First-principles data

TiNbSi4 in F222, (110) surface, 4.1 Å film
functional: GGA-PBE
remark: doubtful
average DOS within approximately ±0.2 eV of the Fermi level: 0.751 states/eV per atom